First-principles data

Crystal  Symmetry  System  Theory  Result  measured
Hf₂Mo₃Si  P6₃/mmc  -  r2SCAN  a-axis lattice constant 5.260 angstrom; cell length c 8.597 angstrom  -
In₂Al₅As₅Sb₂  Cm  Sn_In defect (site 2 of 2), substitution level 1/6  r2SCAN  a-axis lattice constant 7.303 angstrom; lattice constant b 4.219 angstrom; cell length c 24.13 angstrom; doped-site bond distance d_avg, averaged over the 4 nearest neighbours 2.708 angstrom; ΔV/V (per-atom volumes) 0.804 %  -
ordered Mg₀.₂₅Zn₀.₇₅Se₀.₅Te₀.₅  Cm  P_Te defect (next to 2 Mg and 2 Zn), with 12.5% phosphorus  r2SCAN  a-axis lattice constant 14.06 angstrom; lattice constant b 4.163 angstrom; cell length c 7.225 angstrom; doped-site bond distance d_avg, averaged over the 4 nearest neighbours 2.376 angstrom; ΔV/V (per-atom volumes) -2.436 %  -
InGa₂N₃  Pmn2₁  Sn_In defect, substitution level 1/4  r2SCAN  a-axis lattice constant 3.294 angstrom; lattice constant b 10.05 angstrom; cell length c 4.647 angstrom; doped-site bond distance d_avg, averaged over the 4 nearest neighbours 2.100 angstrom; ΔV/V (per-atom volumes) 0.853 %  -
Ca5Zn4Ge  P4/mmm  -  r2SCAN  a-axis lattice constant 3.622 angstrom; cell length c 18.39 angstrom; volumetric mass density 3.680 g/cm3; mean nearest-neighbour (NN) spacing 3.139 angstrom; minimum distance between any two atoms 3.135 angstrom  -
BaI2O6  C2/c  -  HSE06  a-axis lattice constant 12.45 angstrom; lattice constant b 8.383 angstrom; cell length c 8.335 angstrom; volumetric mass density 4.701 g/cm3; mean nearest-neighbour (NN) spacing 1.908 angstrom; interaxial angle β in the conventional cell 127.7 degrees  density 5.23 g/cm³ (293 K)
LaPdCd  P31m  -  r2SCAN  a-axis lattice constant 7.752 angstrom; cell length c 4.133 angstrom  -
Ca2TiNi3As4  C222  Sb substituting for As (site 2 of 3), 1 in 12  PBEsol  a-axis lattice constant 5.801 angstrom; lattice constant b 5.809 angstrom; cell length c 10.07 angstrom; doped-site bond distance d_avg, averaged over the 4 nearest neighbours 2.479 angstrom; ΔV/V (per-atom volumes) 1.648 %  -